Compound; Space group; Theory; Remark; Result
PrMn₄Co₈; #139; GGA-PBE; 4f levels left out; computed band gap on the k-point mesh, which may exceed the true gap (0 if below 0.1 eV) 0.00 eV
PbCaHf₂O₆; #25; SevenNet-0 (machine-learned potential); -; E_f -2.97 eV per atom